{"compound": "Co2HfSi2", "space_group": "I4/mmm, no. 139", "method": "PBEsol+DMFT", "largest local d moment surviving at long times in the paramagnet [Bohr magnetons]": 0.116, "highest instantaneous on-site magnetic moment of the d electrons [Bohr magnetons]": 1.347, "quasiparticle mass enhancement 1/Z": 1.227}
{"compound": "alpha-diplatinum silicide", "method": "r2SCAN+SOC", "density of states within about 0.2 eV of the Fermi energy [states/eV per atom]": 0.254, "mean Fermi velocity ⟨v_F⟩ [10⁵ m/s]": 9.847}